Calculated properties

When single Fe atom on freestanding pristine monolayer WS2 in the 1H phase is calculated with r2SCAN+rVV10 (remark: this method missed its lab check), the adsorption energy at the most stable site, relative to the isolated atom (positive = bound) is 1.65 eV, the energy at the top of the pass-through barrier, relative to the atom far from the sheet is 0.96 eV, the energy at the most stable site relative to bulk Fe is 3.23 eV and the transition-state energy of through-layer migration, bulk iron as reference is 5.84 eV.

We ran PBEsol on rescaled r2SCAN geometries on the Cl_Cu-H_i pair in Cu [Fm-3m, no. 225] (108-site supercell, 4.03 Å apart, sharing 1 host neighbour, H beside 6 Cu) (remark: not checked against measurements) and found that its E_b (positive if bound) is -0.035 eV.

We ran RPBE on r2SCAN+rVV10 geometries on one Pd atom on a free-standing octahedral (1T) PtS2 monolayer missing one S atom from its upper face (remark: the same calculation in r2SCAN+rVV10 missed its lab check) and found that its adsorption energy at the most stable site, relative to the isolated atom (positive = bound) is 3.22 eV, its energy at the top of the pass-through barrier, relative to the atom far from the sheet is 0.34 eV, its energy relative to an adatom on the pristine sheet at its deepest site is -1.52 eV and its transition-state energy for passing through the sheet, relative to an adatom on the pristine sheet is 2.04 eV.

We ran r2SCAN+rVV10 on one Mo atom on free-standing monolayer graphene with a single C vacancy at 6% biaxial stretching (remark: this method missed its lab check) and found that its adsorption energy at the most stable site, relative to the isolated atom (positive = bound) is 8.16 eV, its energy at the top of the pass-through barrier, relative to the atom far from the sheet is -6.51 eV, its energy at the most stable site relative to bulk Mo is -2.17 eV, its transition-state energy of through-layer migration, bulk molybdenum as reference is -0.52 eV, its energy relative to an adatom on the pristine sheet at its deepest site is -7.52 eV and its transition-state energy for passing through the sheet, relative to an adatom on the pristine sheet is -5.87 eV.

We ran rev-vdW-DF2 on r2SCAN+rVV10 geometries on a single Sn adatom on free-standing graphene containing a reconstructed V2(555-777) divacancy (remark: the same calculation in r2SCAN+rVV10 missed its lab check) and found that its adsorption energy at the most stable site, relative to the isolated atom (positive = bound) is 2.37 eV, its energy at the top of the pass-through barrier, relative to the atom far from the sheet is 5.06 eV, its energy relative to an adatom on the pristine sheet at its deepest site is -1.90 eV and its transition-state energy for passing through the sheet, relative to an adatom on the pristine sheet is 5.53 eV.

We ran RPBE on r2SCAN+rVV10 geometries on one Pd atom on free-standing monolayer 1H-MoS2 with a vacancy of one Mo and all its six S neighbours (remark: the same calculation in r2SCAN+rVV10 missed its lab check; the empty opening is metastable) and found that its adsorption energy at the most stable site, relative to the isolated atom (positive = bound) is 4.73 eV and its energy relative to an adatom on the pristine sheet at its deepest site is -3.21 eV.

When one Zr atom on free-standing monolayer h-BN with a six-atom hole (one ring) is calculated with RPBE on r2SCAN+rVV10 geometries (remark: the same calculation in r2SCAN+rVV10 missed its lab check), the adsorption energy at the most stable site, relative to the isolated atom (positive = bound) is 7.63 eV and the energy relative to an adatom on the pristine sheet at its deepest site is -7.16 eV.

We ran rev-vdW-DF2 on r2SCAN+rVV10 geometries on single Al atom on free-standing graphene with a C monovacancy (remark: the same calculation in r2SCAN+rVV10 missed its lab check) and found that its adsorption energy at the most stable site, relative to the isolated atom (positive = bound) is 5.41 eV, its energy at the top of the pass-through barrier, relative to the atom far from the sheet is -3.81 eV, its energy relative to an adatom on the pristine sheet at its deepest site is -4.27 eV and its transition-state energy for passing through the sheet, relative to an adatom on the pristine sheet is -2.67 eV.